With r2SCAN ΔSCF, we obtain for a Ga atom (neighbours O at 1.88, 1.89, 1.92, 1.98 and 2.08 Å; nearest metal Zn at 2.87 Å) in amorphous phase of InGaZnO4 (3 K/ps quench) (melt-quench model no. 1, without defects) (remark: not checked against measurements; a learned potential made the glass) a Ga 2p BE shift vs. mean Ga BE of the defect-free film of 0.03 eV.